r2SCAN+SOC predicts that neutral V$_{\mathrm{Ga}}$ (13-fold site) in rhombohedral Ga$_4$Pd$_2$RhBa (R-3m) (32-atom cell, from the pure elements) (remark: doubtful: it includes the strain energy of another functional's geometry) has a formation enthalpy of 1.4 eV. DFT-r2SCAN gives S$_{\mathrm{B}}$ (next to 1 B and 2 C) in orthorhombic YB$_2$C (Pbam) (1 in 16) a cell parameter a of 6.904 angstrom, a unit cell dimension b of 6.826 angstrom, a lattice parameter c of 3.772 angstrom, a mean dopant–neighbour distance over the 3 closest atoms of 1.995 angstrom and a relative change in volume per atom of 3.265 %. rev-vdW-DF2 gives the (11-20) surface of Li2TiN2 (P-3m1) (6.1 Å film) (remark: doubtful: it includes the strain energy of another functional's geometry) a specific surface energy of 1.6 J m-2. DFT-HSE06 predicts that a (101) film of In$_4$CuNi (about 7 Å thick ({111} on the underlying cubic axes), with Sn for the outermost In) has a computed energy band gap of 0.0 eV. DFT-r2SCAN predicts that monoclinic MgCa$_4$ (Cc) has a near-Fermi-level density of states (DOS, window half-width ≈ 0.4 eV) of 1.043 states/eV per atom. DFT-r2SCAN gives cubic MoMgBa$_2$O$_6$ (Fm-3m) a v$_L$ (polycrystal) of 6.325 km s⁻¹, an isotropic aggregate V$_S$ of 3.668 km s⁻¹ and a Debye characteristic temperature from elastic data of 511.9 K. HISS predicts that Ti$_{\mathrm{Zr}}$ in tetragonal NbZr$_4$C$_4$ (I4/m) (1 in 16) has a near-Fermi-level density of states (DOS, window half-width ≈ 0.4 eV) of 0.349 states/eV per atom. DFT (LDA) gives neutral V$_{\mathrm{Al}}$ (site 2 of 3) in monoclinic ordered In$_{0.5}$Ga$_{0.125}$Al$_{0.375}$N (Cm) (32-atom cell, from the pure elements) (remark: doubtful: it includes the strain energy of another functional's geometry) a formation enthalpy of 8.9 eV. DFT-r2SCAN gives the (100) surface plane of tetragonal Zn$_2$Au$_2$Sr (I4/mmm) (4.2 Å film) (remark: doubtful: the k-mesh, or the interpolation on it, may be too coarse) a work function Φ of 3.4 eV. DFT-r2SCAN gives monoclinic Al$_4$ReNb$_{11}$ (Cc) (far pair) a minimum Re–Re separation of 4.803 angstrom. r2SCAN-L predicts that MgPtNiAl (F-43m) has a near-Fermi-level density of states (DOS, window half-width ≈ 0.2 eV) of 0.492 states/eV per atom and a mean Fermi speed of 6.553 10⁵ m/s. DFT-PBEsol gives Al substituting for Mn in RbMnI3 (P63/mmc) (1 in 6) a net spin magnetization integrated over the cell of 4.002 Bohr magnetons and a largest on-site spin moment of 4.248 Bohr magnetons. DFT-PBEsol predicts that the (11-20) surface of InSbO3 (R3m) (8.9 Å film) has an ionization potential (IP) of 6.9 eV. DFT-HSE06 gives the (010) surface of Ba3Sr2Pt (Immm) (12.3 Å film) a near-Fermi-level density of states (DOS, window half-width ≈ 0.2 eV) of 0.852 states/eV per atom. DFT-r2SCAN predicts that In substituting for Ga (site 2 of 2) in Ga2Al3BAs6 (Pm) (1 in 4) has a cell parameter a of 6.830 angstrom, a unit cell dimension b of 3.936 angstrom, a lattice parameter c of 9.672 angstrom, a mean dopant–neighbour distance over the 4 closest atoms of 2.570 angstrom and a relative change in volume per atom of 2.036 %. PBEsol+DMFT gives Cu2C3S3 (P-1) a largest lasting magnetic moment of any d shell in the paramagnetic regime of 0.030 Bohr magnetons and a max. d-shell μ$_{inst}$ of 0.464 Bohr magnetons. DFT-HSE06 predicts that neutral V$_{\mathrm{Pd}}$ (site 3 of 4) in tetragonal Pd$_9$MoMg$_2$ (P4/mmm) (48-atom cell) has a near-Fermi-level density of states (DOS, window half-width ≈ 0.4 eV) of 0.460 states/eV per atom. r2SCAN+D3(BJ)-ATM predicts that Nb$_{\mathrm{V}}$ (site 2 of 2) in monoclinic V$_2$Ta$_2$SrO$_{11}$ (Cm) (1 in 4) has a computed maximum gap around the Fermi energy of 3.296 eV and a computed highest occupied to lowest unoccupied eigenvalue gap of 3.296 eV. DFT-r2SCAN gives monoclinic ordered GaP$_{0.75}$As$_{0.25}$ (Pm) a computed maximum gap around the Fermi energy of 1.716 eV and a computed highest occupied to lowest unoccupied eigenvalue gap of 1.716 eV. In experiments on GaP0.75As0.25 (alloy, F-43m), the band gap is 2.12 eV (300 K, indirect, single-crystal epitaxial film, optical measurement). DFT-r2SCAN gives neutral Ga$_{\mathrm{Pd}}$ in tetragonal Ga$_5$Pd (I4/mcm) (24-atom cell) an average outward breathing displacement of the defect's nearest neighbours of 0.054 angstrom and a maximum host-atom displacement of 0.070 angstrom. DFT-PBEsol gives tetragonal ordered Hf$_{0.75}$Zr$_{0.25}$InN$_2$ (I4mm) an E$_{form}$ of -0.8 eV/atom. DFT-r2SCAN predicts that ZrNb3Al2C2 (P3m1) has an E$_{form}$ of -0.7 eV/atom. evGW0@PBEsol gives orthorhombic Pb$_3$Sr$_5$O$_8$ (Imm2) a computed energy band gap of 2.2 eV. MACE-MPA-0 (machine-learned potential) gives the (001) surface of CrPd4 (I4/m) (7.7 Å film) (remark: not the ground state) a specific surface energy of 1.5 J m-2. r2SCAN+SOC gives a neutral Ta vacancy in Ta2Nb5Rh (I4/mmm) (32-atom cell) a near-Fermi-level density of states (DOS, window half-width ≈ 0.4 eV) of 0.880 states/eV per atom. PET-OMat-S (machine-learned potential) gives RuNi8 (I4/mmm) a Voigt–Reuss–Hill shear modulus of 92.83 GPa, a Young's modulus (Voigt–Reuss–Hill average) of 240.5 GPa, a C$_{11}$ of 350.7 GPa, a C$_{12}$ of 84.95 GPa, a C$_{13}$ of 157.4 GPa and a C$_{33}$ of 264.3 GPa. DFT-PBEsol predicts that the (110) surface of zinc-blende CdSe (F-43m) (10.8 Å film) has an electron affinity χ of 4.4 eV. Measurements on CdSe (hexagonal, P63mc) find an electron affinity of 4.95 eV. DFT-HSE06 predicts that the (110) surface plane of tetragonal SnAuPd (I4mm) (12.5 Å film) has a work function Φ of 4.7 eV. DFT-PBEsol predicts that monoclinic ordered PbSe$_{0.375}$Te$_{0.25}$S$_{0.375}$ (P2/m) (remark: doubtful: two programs disagree under PBEsol) has a refractive index at a wavelength of 589 nm of 5.893. DFT-r2SCAN predicts that cubic Ba$_3$GeO (Pm-3m) has a v$_L$ (polycrystal) of 3.847 km s⁻¹, an isotropic aggregate V$_S$ of 2.280 km s⁻¹ and a Debye characteristic temperature from elastic data of 239.3 K. PET-MAD-S 1.6 (machine-learned potential) gives neutral N$_{\mathrm{i}}$ in monoclinic Ga$_8$N$_3$P$_3$Sb$_2$ (Pm) (32-atom cell, from the pure elements) a formation enthalpy of 1.2 eV. DFT-HSE06 predicts that the (001) surface plane of orthorhombic Bi$_2$SnBa (Cmcm) (9.0 Å film) has a near-Fermi-level density of states (DOS, window half-width ≈ 0.2 eV) of 0.266 states/eV per atom.